When the O primary knock-on atom (PKA) in IGZO (layered, Ga/Zn-ordered structure, axes b < a < c, bonded to 3 In and 1 Zn, 182-atom cell at 0 K, kicked along [0.54 -0.85 1], 38° from pointing at a bonded neighbour, on a line that passes 0.7 Å from the O atom 4.7 Å ahead, one trajectory after a recoil of 18.8 eV) is calculated with r2SCAN meta-GGA (remark: not checked against measurements), the E_stored (relaxed defect configuration) is 6.06 eV.